{"formula": "monoclinic ReGe₂", "sg": "C2/m", "xc": "r2SCAN meta-GGA", "mean Bader charge on rhenium atoms [e]": -0.18, "mean Bader charge on germanium atoms [e]": 0.09}
{"formula": "tetragonal Pd₅PtCu₄", "sg": "P4/mmm", "xc": "r2SCAN meta-GGA", "mean Bader charge on palladium atoms [e]": -0.18, "mean Bader charge on platinum atoms [e]": -0.14, "mean Bader charge on copper atoms [e]": 0.25}
{"formula": "Li4Ag4Au", "sg": "I4/mmm", "xc": "r2SCAN meta-GGA", "mean Bader charge on lithium atoms [e]": 0.86, "mean Bader charge on silver atoms [e]": -0.54, "mean Bader charge on gold atoms [e]": -1.28}
{"formula": "orthorhombic ZnGaON", "sg": "Pca2₁", "xc": "r2SCAN meta-GGA", "mean Bader charge on zinc atoms [e]": 1.23, "mean Bader charge on gallium atoms [e]": 1.71, "mean Bader charge on oxygen atoms [e]": -1.31, "mean Bader charge on nitrogen atoms [e]": -1.63}